Calculated properties

V<sub>2</sub>B<sub>3</sub> (Cmcm), substitutional C on the B site (site 3 of 3), 8.33% C by GGA-PBEsol => density of states within about 0.4 eV of the Fermi level 0.432 states/eV per atom